With ωB97M-V/SMD//B3LYP-D4 with no outer waters, we obtain for Cu(C$_{6}$H$_{5}$N$_{3}$)$_{2}$(H$_{2}$O)⁺ (aq) (T-shaped, singlet, ligand bound by 2 ring N, protonated at ring N ×2; ligand, in any protonation state: benzotriazole) a q$_{IAO}$(Cu) of 0.71 e, a mean intrinsic atomic orbital charge per benzotriazole ligand of 0.14 e, a net charge on the water ligand from IAO population analysis of 0.02 e and an intrinsic atomic orbital (IAO) charge of the most positive hydrogen of 0.421 e.
With ωB97M-V/SMD//B3LYP-D4 with no outer waters, we obtain for aqueous-phase [Cu(C$_{3}$H$_{4}$N$_{2}$)$_{3}$(H$_{2}$O)$_{2}$]2+ (square pyramidal, doublet, ligand bound by 3 ring N, protonated at ring N ×3; ligand, in any protonation state: imidazole) a q$_{IAO}$(Cu) of 1.36 e, a mean intrinsic atomic orbital charge per imidazole ligand of 0.17 e, an average IAO charge per water ligand of 0.07 e, an intrinsic atomic orbital (IAO) charge of the most positive hydrogen of 0.435 e and an electron spin population at the copper centre of 0.71.